First-principles data

crystal & symmetry & method & remark & enthalpy of formation [eV per atom] & lab value \\
\hline
tetragonal ordered NaLiSe$_{0.5}$Te$_{0.5}$ & P4mm & GGA-PBEsol & - & -1.1 & - \\
orthorhombic silver indium telluride & Pca2$_{1}$ & SevenNet-l3i5 (machine-learned potential) & - & -0.3 & AgInTe2 (I-42d): formation enthalpy -123 kJ/mol \\
Sn6AlGa2N3 & C2/m & GAM & doubtful: it includes the strain energy of another functional's geometry & 0.5 & - \\
hexagonal Zr$_{2}$SiC & P6$_{3}$/mmc & LAK & doubtful: it includes the strain energy of another functional's geometry & -0.8 & - \\